First-principles data

1. alpha-quartz silica (No. 154), Cu_i-Mg_Si associate, charge +2, spin 3/2, about C1 symmetry, nucleus: Cu with 3 O at 1.85 to 1.94 Å, part of the defect, 3.95 Å from the atom with the most spin: DD-PBE0 on HSE06 geometries (remark: transition-metal guests' couplings missed their lab check; much of the isotropic part may be the PAW potential's error; the orbital term is left out, and may be large) Fermi contact contribution to the ⁶³Cu hyperfine coupling -60.8 MHz
2. 3C-SiC (F-43m), Cu on Si's site, 3C polytype, charge -1, spin 1, about C3v symmetry, nucleus: Cu with 4 C at 1.99 to 2.02 Å, part of the defect and with the most spin: DD-PBE0 on HSE06 geometries (remark: transition-metal guests' couplings missed their lab check; much of the isotropic part may be the PAW potential's error; the orbital term is left out, and may be large) Fermi contact contribution to the ⁶³Cu hyperfine coupling -124 MHz
3. zinc oxide, V_O-Cu_Zn associate, charge 0, spin 1/2, about Cs symmetry, nucleus: Cu with 3 O at 1.91 to 1.95 Å, part of the defect and with the most spin: PBEsol on HSE06 geometries (remark: transition-metal guests' couplings missed their lab check; this charge is never the stable one; not a gapped ground state in this method; much of the isotropic part may be the PAW potential's error; the orbital term is left out, and may be large) Fermi contact contribution to the ⁶³Cu hyperfine coupling -134 MHz